Calculated properties

orthorhombic Al2GaAsSb2 (space group Imm2, no. 44), at 6 GPa | GGA-PBEsol | lowest ω_opt(Γ) (< 0 if imaginary): 47.01 cm⁻¹
hexagonal ordered Ba0.5Sr0.5Cd5 (space group P6/mmm, no. 191) | PET-OMAD-S (machine-learned potential) | lowest ω_opt(Γ) (< 0 if imaginary): 38.19 cm⁻¹
rutile (TiO2), +2.4% biaxial strain in the (100) plane, other dimensions held | GGA-PBEsol | lowest ω_opt(Γ) (< 0 if imaginary): -163.0 cm⁻¹ | direction-averaged optical dielectric constant: 8.122 | zero-frequency electronic refractive index (directional average): 2.850 [observed: unstrained TiO2 (rutile, P42/mnm): electronic permittivity 7, refractive index 2.76 (powder, pigment)]
orthorhombic ordered AlP0.5As0.5 (space group Pmn2_1, no. 31) | PET-OMAD-S (machine-learned potential) | lowest ω_opt(Γ) (< 0 if imaginary): 81.74 cm⁻¹
LaTiAl4 (space group P6/mmm), +1.5% uniaxial strain along [11-20] | GGA-PBEsol | lowest ω_opt(Γ) (< 0 if imaginary): 120.8 cm⁻¹
L12 MnNi3 (space group Pm-3m, no. 221) | DFT-LDA | lowest ω_opt(Γ) (< 0 if imaginary): 224.1 cm⁻¹
Ce2BiAlO6 (space group P4/mmm) | MACE-MPA-0 (machine-learned potential) | lowest ω_opt(Γ) (< 0 if imaginary): -250.6 cm⁻¹
Ni2Cu2Al (space group I4/mmm) | SevenNet-l3i5 (machine-learned potential) (remark: doubtful: it relaxed to a cell whose proportions differ from the given one's by over 8%) | lowest ω_opt(Γ) (< 0 if imaginary): 139.1 cm⁻¹
wurtzite CdTe | Stillinger-Weber (force field) | lowest ω_opt(Γ) (< 0 if imaginary): 53.31 cm⁻¹
tetragonal Cu2AuAsTe4 (space group P-42m, no. 111) | PET-MAD-S 1.6 (machine-learned potential) | lowest ω_opt(Γ) (< 0 if imaginary): 38.73 cm⁻¹
monoclinic CrVSi2 (space group P2_1, no. 4) | vdW-DF | lowest ω_opt(Γ) (< 0 if imaginary): 147.1 cm⁻¹
hexagonal MoSSe (space group P-6m2, no. 187), -1% biaxial strain in the (0001) plane | MACE-MPA-0+D3(BJ) (machine-learned potential) | lowest ω_opt(Γ) (< 0 if imaginary): 19.51 cm⁻¹
trigonal ordered In0.5Ga0.5As (space group P3m1, no. 156) | GFN1-xTB (tight binding) | lowest ω_opt(Γ) (< 0 if imaginary): 12.58 cm⁻¹
GaS, sheet, on the lattice of GaSe | PBE+D3 | lowest ω_opt(Γ) (< 0 if imaginary): 68.36 cm⁻¹
ZrGa2-type Al2Ti, +2.25% uniaxial strain along [001] | MEAM (force field) | lowest ω_opt(Γ) (< 0 if imaginary): 190.1 cm⁻¹
orthorhombic MgSrB8 (space group Pmn2_1, no. 31) | MACE-MPA-0 (machine-learned potential) | lowest ω_opt(Γ) (< 0 if imaginary): 92.56 cm⁻¹